| formula | symmetry | system | theory | energy above the competing phase assemblage in the local-density approximation [meV per atom] |
|---|---|---|---|---|
| TiNi$_{6}$Zn | P4/mmm, #123 | compare: mixture | LDA against the same mixture relaxed again | -3 |
| Ca$_{3}$Ti$_{2}$O$_{7}$ | Cmc2$_{1}$, #36 | compare: mixture | LDA against the same mixture relaxed again | -9 |
| ScZr6N8 | Fm-3m | compare: mixture | LDA against the same mixture relaxed again | 16 |
| RhCu$_{2}$Ga$_{7}$ | P4/mnc, #128 | compare: mixture | LDA against the same mixture relaxed again | 20 |
| ZnAlPS | R3m, #160 | compare: mixture | LDA against the same mixture relaxed again | -7 |